Computed values

We ran GGA-PBEsol on Na2GaAlO4 (space group Pc) and found that its mass density is 3.348 g/cm^3, its average nearest-neighbor distance is 1.922 Å, its cell parameter a is 5.272 Å, its b is 7.108 Å, its c is 5.471 Å and its conventional-cell β is 90.08 °.

When trigonal Pt$_2$Si$_3$C$_3$Sn$_2$ (space group P3m1) is calculated with rVV10, the mass density is 8.015 g/cm^3, the average nearest-neighbor distance is 2.101 Å, the cell parameter a is 3.263 Å, the c is 16.81 Å and the Pt-site bond distance averaged over the first neighbor shell is 2.448 Å.

We ran GGA-PBEsol on ScYAl2N4 (space group Pm) and found that its mass density is 3.851 g/cm^3, its average nearest-neighbor distance is 1.953 Å, its cell parameter a is 5.284 Å, its b is 3.387 Å, its c is 5.876 Å and its conventional-cell β is 90.17 °.

We ran GGA-PBEsol on NbSiC2 (space group P63mc) and found that its mass density is 4.944 g/cm^3, its average nearest-neighbor distance is 1.954 Å, its cell parameter a is 3.202 Å, its c is 10.97 Å and its mean distance between the niobium site and the 4 closest atoms is 2.074 Å.

We ran GGA-PBE on monoclinic AlGa$_5$NAs$_5$ (space group Pm) and found that its mass density is 4.994 g/cm^3, its average nearest-neighbor distance is 2.311 Å, its cell parameter a is 6.795 Å, its b is 3.904 Å, its c is 9.580 Å and its conventional-cell β is 90.49 °.

We ran GGA-PBE on cubic TiBaO$_3$ (biaxial ε$_∥$ = +1.2%, (001) plane) and found that its mass density is 5.812 g/cm^3, its average nearest-neighbor distance is 2.188 Å, its shortest O–X distance (X in the first shell) is 1.999 Å, its longest O–neighbour distance in the first coordination sphere is 2.041 Å and its ε$_{zz}$ (z normal to the (001) plane) is -0.851 %. As measured, unstrained TiBaO3 (cubic, Pm-3m) has a density of 6.017 g/cm³ (above 393 K).

When rocksalt YTe (space group Fm$\bar{3}$m) is calculated with GGA-PBE, the mass density is 6.126 g/cm^3, the average nearest-neighbor distance is 3.084 Å, the cell parameter a is 6.169 Å and the shortest Y–X distance (X any atom) is 3.084 Å. In the lab, it shows a = 6.095 Å (NaCl type).

We ran GGA-PBE on monoclinic NiCoMn$_2$ (space group P2/m) (remark: not the ground state) and found that its mass density is 8.274 g/cm^3, its average nearest-neighbor distance is 2.436 Å, its cell parameter a is 2.451 Å, its b is 4.048 Å, its c is 4.642 Å and its conventional-cell β is 97.54 °.

When VAuZn2 (space group P4/mmm) is calculated with GGA-PBEsol, the mass density is 10.94 g/cm^3, the average nearest-neighbor distance is 2.690 Å, the cell parameter a is 2.733 Å, the c is 7.695 Å and the mean distance between the vanadium site and the 12 closest atoms is 2.695 Å.

We ran GGA-PBE on orthorhombic VZr (space group Cmmm) (remark: not the ground state) and found that its mass density is 6.475 g/cm^3, its average nearest-neighbor distance is 2.790 Å, its cell parameter a is 3.430 Å, its b is 4.831 Å, its c is 4.401 Å and its mean distance between the zirconium site and the 8 closest atoms is 2.876 Å.

We ran GGA-PBEsol on monoclinic W$_2$NbTa (space group C2/m) (ordering with C2/m symmetry, 44% of pairs unlike) and found that its mass density is 16.16 g/cm^3, its average nearest-neighbor distance is 2.757 Å, its cell parameter a is 5.582 Å, its b is 9.049 Å, its c is 5.532 Å and its conventional-cell β is 109.4 °.

When orthorhombic Ta$_2$HfSi$_6$ (space group C222) is calculated with r²SCAN, the mass density is 8.784 g/cm^3, the average nearest-neighbor distance is 2.587 Å, the cell parameter a is 4.846 Å, the b is 8.334 Å, the c is 6.637 Å and the mean distance between the tantalum site and the 10 closest atoms is 2.722 Å.

When trigonal NbHf$_5$C$_4$ (space group P$\bar{3}$m1) is calculated with GGA-PBEsol, the mass density is 11.81 g/cm^3, the average nearest-neighbor distance is 2.213 Å, the cell parameter a is 3.231 Å, the c is 16.08 Å and the mean distance between the niobium site and the 6 closest atoms is 2.275 Å.

When hexagonal InLiAsCl (space group P$\bar{6}$m2) is calculated with GGA-PBE, the mass density is 3.356 g/cm^3, the average nearest-neighbor distance is 2.617 Å, the cell parameter a is 5.034 Å, the c is 5.235 Å and the mean distance between the arsenic site and the 2 closest atoms is 2.617 Å.

We ran PBE+D3(BJ) on hexagonal CuSe (space group P6$_3$/mmc) (optimized from the NiAs prototype) and found that its mass density is 7.202 g/cm^3, its average nearest-neighbor distance is 2.559 Å, its cell parameter a is 3.814 Å, its c is 5.217 Å and its shortest Cu–X distance (X any atom) is 2.559 Å. In the lab, CuSe (klockmannite, P63/mmc) shows a density of 5.99 g/cm³ (natural mineral).

When orthorhombic AuLiTe (space group Fddd) is calculated with GGA-PBE, the mass density is 6.795 g/cm^3, the average nearest-neighbor distance is 2.696 Å, the cell parameter a is 10.15 Å, the b is 10.78 Å, the c is 11.85 Å and the mean distance between the tellurium site and the 6 closest atoms is 2.814 Å.

When cubic perovskite CsCdF3 (-2% biaxial strain in the (001) plane) is calculated with r²SCAN, the mass density is 5.706 g/cm^3, the average nearest-neighbor distance is 2.396 Å, the shortest Cd–X distance (X in the first shell) is 2.199 Å, the longest Cd–neighbour distance in the first coordination sphere is 2.274 Å and the ε$_{zz}$ (z normal to the (001) plane) is 1.364 %. Experimentally, unstrained CsCdF3 (perovskite (cubic), Pm-3m) has a density of 5.639 g/cm³ (298 K, X-ray).

We ran GGA-PBEsol on Y2O3 (space group P21/m) and found that its mass density is 5.584 g/cm^3, its average nearest-neighbor distance is 2.241 Å, its cell parameter a is 9.033 Å, its b is 3.363 Å, its c is 9.218 Å and its conventional-cell β is 106.4 °. Experiment gives Y2O3 (Ia-3) a density of 5.033 g/cm³ (theoretical (fully dense) density).

When tetragonal Zn$_2$HgPAs (space group P4mm) is calculated with PBE+D3(BJ), the mass density is 6.968 g/cm^3 and the average nearest-neighbor distance is 2.510 Å.

We ran GGA-PBEsol on tetragonal Pb$_5$S$_4$Se (space group I$\bar{4}$m2) and found that its mass density is 5.772 g/cm^3, its average nearest-neighbor distance is 2.843 Å, its cell parameter a is 4.668 Å, its c is 32.83 Å and its mean distance between the lead site and the 4 closest atoms is 2.854 Å.

When orthorhombic GeZnO$_2$ (space group Pmma) is calculated with rev-vdW-DF2, the mass density is 4.544 g/cm^3, the average nearest-neighbor distance is 2.029 Å, the cell parameter a is 5.341 Å, the b is 5.383 Å, the c is 4.322 Å and the mean distance between the germanium site and the 4 closest atoms is 2.093 Å.

We ran GGA-PBEsol on PtFe3 (space group R-3m) and found that its mass density is 11.94 g/cm^3, its average nearest-neighbor distance is 2.501 Å, its cell parameter a is 2.679 Å, its c is 24.35 Å and its mean distance between the iron site and the 12 closest atoms is 2.599 Å.

We ran GGA-PBEsol on δ-TaN (space group Fm$\bar{3}$m) and found that its mass density is 15.48 g/cm^3, its average nearest-neighbor distance is 2.187 Å, its cell parameter a is 4.374 Å and its mean distance between the tantalum site and the 6 closest atoms is 2.187 Å. As measured, it has a density of 15.6 g/cm³ (δ, fcc) and a = 4.336 Å (δ, fcc).

When hexagonal SnNbS$_2$Se$_2$ (space group P$\bar{6}$m2) is calculated with PBE+D3(BJ), the mass density is 5.620 g/cm^3, the average nearest-neighbor distance is 2.606 Å, the cell parameter a is 3.510 Å, the c is 12.01 Å and the mean distance between the tin site and the 6 closest atoms is 2.601 Å.

When hexagonal Mo$_3$TiS$_8$ (space group P$\bar{6}$m2) is calculated with PBE+D3(BJ), the mass density is 4.691 g/cm^3, the average nearest-neighbor distance is 2.403 Å, the cell parameter a is 3.182 Å, the c is 23.90 Å and the mean distance between the titanium site and the 6 closest atoms is 2.396 Å.

When tetragonal Pt$_2$CoFe$_2$ (space group I4mm) is calculated with GGA-PBEsol, the mass density is 14.64 g/cm^3, the average nearest-neighbor distance is 2.484 Å, the cell parameter a is 2.763 Å, the c is 16.67 Å and the mean distance between the platinum site and the 12 closest atoms is 2.731 Å.

When tetragonal WTaSe$_8$ (space group P422) is calculated with GGA-PBE, the mass density is 7.181 g/cm^3, the average nearest-neighbor distance is 2.641 Å, the cell parameter a is 6.009 Å, the c is 6.383 Å and the mean distance between the selenium site and the 5 closest atoms is 2.797 Å.

When A15 V$_3$As (space group Pm$\bar{3}$n) (biaxial ε$_∥$ = +0.5%, (110) plane) is calculated with GGA-PBEsol, the mass density is 7.354 g/cm^3, the average nearest-neighbor distance is 2.406 Å, the shortest As–X distance (X in the first shell) is 2.609 Å, the longest As–neighbour distance in the first coordination sphere is 2.624 Å and the ε$_{zz}$ (z normal to the (110) plane) is -0.394 %.

We ran GGA-PBEsol on tetragonal NbTaS$_8$ (space group P422) and found that its mass density is 4.841 g/cm^3, its average nearest-neighbor distance is 2.251 Å, its cell parameter a is 5.465 Å, its c is 6.089 Å and its mean distance between the sulfur site and the 5 closest atoms is 2.601 Å.

When rhombohedral TiAl$_2$SrO$_6$ (space group R32) is calculated with GGA-PBE, the mass density is 4.555 g/cm^3, the average nearest-neighbor distance is 1.918 Å, the cell parameter a is 5.242 Å, the c is 13.12 Å and the mean distance between the titanium site and the 3 closest atoms is 1.913 Å.

When rhombohedral ZrMgO$_3$ (space group R3c) is calculated with r²SCAN, the mass density is 4.725 g/cm^3, the average nearest-neighbor distance is 2.040 Å, the cell parameter a is 5.288 Å, the c is 14.24 Å and the mean distance between the zirconium site and the 6 closest atoms is 2.117 Å.

When tetragonal BaCaNb$_{2}$O$_{6}$ (space group P4mm, no. 99) is calculated with GGA-PBE, the mass density is 5.585 g/cm^3, the average nearest-neighbor distance is 2.168 Å, the cell parameter a is 5.786 Å, the c is 4.079 Å and the mean distance between the niobium site and the 5 closest atoms is 2.043 Å.